According to a mean-field microkinetic model on RPBE//rev-vdW-DF2 (worse than guessing on published processes), thermal ALD of RuAl on Al-terminated RuAl(100) from Ru(EtCp)2, then Al(N(CH3)2)3, then H2 (doses: 10 Pa for 2 s then 100 Pa for 10 s then 100 Pa for 10 s, with 5 s purges) (remark: this model missed its lab check; depends on steps whose barriers are unknown; the model has no sink for the precursor's carbon, so any that stays limits growth; no growth of RuAl, with solid C favoured; that may be false, as this functional puts deposition too far uphill) has a net Al atom uptake per ALD cycle at 100 °C of 0.00 atoms/nm² and a net Ru atom uptake per ALD cycle at 100 °C of 0.00 atoms/nm².

At the a mean-field microkinetic model on rev-vdW-DF2 (worse than guessing on published processes) level, thermal ALD of RhAl on Al/Rh-terminated RhAl(110) from RhF6, then Al(CH3CH(CH2)CH3)3 (doses: 10 Pa for 2 s then 100 Pa for 10 s, with 5 s purges) (remark: this model missed its lab check; saturation is unsure, as dense layers rebuild the surface; no growth of RhAl, with solid AlF3 favoured; that may be false, as this functional puts deposition too far uphill; the co-reactant alone keeps depositing its own metal) shows a net Al atom uptake per ALD cycle at 300 °C of 0.00 atoms/nm² and a net Rh atom uptake per ALD cycle at 300 °C of 0.00 atoms/nm².

According to a mean-field microkinetic model on optB88-vdW//rev-vdW-DF2 (worse than guessing on published processes), thermal ALD of Al3Sc on Al/Sc-terminated Al3Sc(111) from Sc(N(CH3)2)3, then Al(CH3CH(CH2)CH3)3 (doses: 10 Pa for 2 s then 100 Pa for 10 s, with 5 s purges) (remark: this model missed its lab check; growth from the precursor alone may be false; the model has no sink for the precursor's carbon, so any that stays limits growth; saturation is unsure, as dense layers rebuild the surface; no growth of Al3Sc, with solid AlN favoured; that may be false, as this functional puts deposition too far uphill; not yet steady) has a net Al atom uptake per ALD cycle at 100 °C of 0.00 atoms/nm² and a net Sc atom uptake per ALD cycle at 100 °C of 0.00 atoms/nm².

At the a mean-field microkinetic model on RPBE//rev-vdW-DF2 (worse than guessing on published processes) level, the Ir(acac)3/AlCl₃/H₂ thermal ALD process for IrAl on Al/Ir-terminated IrAl(110) (doses: 10 Pa for 2 s then 100 Pa for 10 s then 100 Pa for 10 s, with 5 s purges, acac: acetylacetonate) (remark: this model missed its lab check; the model has no sink for the precursor's carbon, so any that stays limits growth; no growth of IrAl; that may be false, as this functional puts deposition too far uphill) shows a net Al atom uptake per ALD cycle at 400 °C of 0.00 atoms/nm² and a net Ir atom uptake per ALD cycle at 400 °C of 0.00 atoms/nm².

According to a mean-field microkinetic model on rev-vdW-DF2 (worse than guessing on published processes), the Ni(acac)2/AlCl₃/H₂ thermal ALD process for NiAl on Al/Ni-terminated NiAl(110) (doses: 10 Pa for 2 s then 100 Pa for 10 s then 100 Pa for 10 s, with 5 s purges, acac: acetylacetonate) (remark: this model missed its lab check; the model has no sink for the precursor's carbon, so any that stays limits growth; saturation is unsure, as dense layers rebuild the surface; no growth of NiAl, with solid Al2O3 favoured; that may be false, as this functional puts deposition too far uphill) has a net Al atom uptake per ALD cycle at 200 °C of 0.033 atoms/nm² and a net Ni atom uptake per ALD cycle at 200 °C of 0.054 atoms/nm².

At the a mean-field microkinetic model on r²SCAN+rVV10//rev-vdW-DF2 (worse than guessing on published processes) level, thermal ALD of TiAl on Al-terminated γ-TiAl(110) from Ti(N(CH3)2)3Cp, then AlH(CH3)2 (doses: 10 Pa for 2 s then 100 Pa for 10 s, with 5 s purges) (remark: this model missed its lab check; the model has no sink for the precursor's carbon, so any that stays limits growth; the slab's lower magnetic state isn't used; the cycles deposit an excess of the co-reactant's metal, with solid Al4C3 favoured; the co-reactant alone keeps depositing its own metal) shows a net Al atom uptake per ALD cycle at 300 °C of 14 atoms/nm², a net Ti atom uptake per ALD cycle at 300 °C of 0.00 atoms/nm², a net Al atom uptake per ALD cycle at 400 °C of 620 atoms/nm² and a net Ti atom uptake per ALD cycle at 400 °C of 0.00 atoms/nm².

At the a mean-field microkinetic model on RPBE//rev-vdW-DF2 (worse than guessing on published processes) level, thermal ALD of Al₃Ti on Al-terminated Al₃Ti(110) using TiF₄, Al(CH₃)₂Cl and H₂ in sequence (doses: 10 Pa for 2 s then 100 Pa for 10 s then 100 Pa for 10 s, with 5 s purges) (remark: this model missed its lab check; saturation is unsure, as dense layers rebuild the surface; no growth of Al3Ti; that may be false, as this functional puts deposition too far uphill; not yet steady) shows a net Al atom uptake per ALD cycle at 100 °C of -0.025 atoms/nm² and a net Ti atom uptake per ALD cycle at 100 °C of 0.013 atoms/nm².

At the a mean-field microkinetic model on RPBE//rev-vdW-DF2 (worse than guessing on published processes) level, thermal ALD of Al₃Ta on Al-terminated Al₃Ta(110) using Ta(CH₃O)₅, Al(CH₃)₂Cl and H₂ in sequence (doses: 10 Pa for 2 s then 100 Pa for 10 s then 100 Pa for 10 s, with 5 s purges) (remark: this model missed its lab check; the model has no sink for the precursor's carbon, so any that stays limits growth; saturation is unsure, as dense layers rebuild the surface; the cycles deposit an excess of the co-reactant's metal, with solid C favoured; the co-reactant alone keeps depositing its own metal) shows a net Al atom uptake per ALD cycle at 400 °C of 85 atoms/nm² and a net Ta atom uptake per ALD cycle at 400 °C of 0.020 atoms/nm².

According to a mean-field microkinetic model on r²SCAN+rVV10//rev-vdW-DF2 (worse than guessing on published processes), thermal ALD of CuAl2 on Al-terminated θ-CuAl2(001) from Cu(dmap)2, then AlCl3, then H2 (doses: 10 Pa for 2 s then 100 Pa for 10 s then 100 Pa for 10 s, with 5 s purges, dmap: 1-dimethylamino-2-propoxide) (remark: this model missed its lab check; the precursor already loosens a ligand as it lands; the model has no sink for the precursor's carbon, so any that stays limits growth; saturation is unsure, as dense layers rebuild the surface; no growth of CuAl2, with solid Al2O3 favoured; that may be false, as this functional puts deposition too far uphill) has a net Al atom uptake per ALD cycle at 300 °C of 0.00 atoms/nm² and a net Cu atom uptake per ALD cycle at 300 °C of 0.00 atoms/nm².

According to a mean-field microkinetic model on rev-vdW-DF2 (worse than guessing on published processes), CoAl-on-CoAl(110) thermal ALD (Al/Co-terminated starting surface, CoCl₂ pulse, then Al(CH₃)₂Cl pulse, then H₂ pulse) (doses: 10 Pa for 2 s then 100 Pa for 10 s then 100 Pa for 10 s, with 5 s purges) (remark: this model missed its lab check; growth from the precursor alone may be false; self-limited growth, off the film's composition, with solid C favoured; growth may be false, as a reactant would probably just condense) has a net Al atom uptake per ALD cycle at 100 °C of 0.48 atoms/nm² and a net Co atom uptake per ALD cycle at 100 °C of 5.8 atoms/nm².